formula; space group; system; functional; energy of formation [eV per atom]
hexagonal PrGaAl; #187; -; DFT-r2SCAN; -0.7
CsCuZnSe2; I-4m2; -; DFT-HSE06; -0.9
monoclinic AgAuBr4; #15; -; rev-vdW-DF2; -0.2
tetragonal CaS·2H2O; #99; -; r²SCAN+rVV10; -1.4
orthorhombic ZnGaBS4; #16; -; r²SCANh; -0.7
tetragonal SrCaRh4As4; #123; spin-restricted; DFT-r2SCAN; -0.9
Sc3Cl4; P21/m; -; DFT-r2SCAN; -1.9
triclinic CsFe2O4; #1; -; DFT-HSE06; -1.5